Task: estimate the r²SCAN result for GdMn2Ge2 [I4/mmm].
Answer: reflectance (450 nm) 45 %, reflectance (550 nm) 46 %, reflectance (633 nm) 45 % and reflectance (650 nm) 45 %

Task: estimate the r2SCAN+U result for ordered Mg0.5Zn0.5VO3 [Cm].
Answer: quadrupole coupling size (Zn) 28.1 MHz and highest NQR line (Zn) 8.01 MHz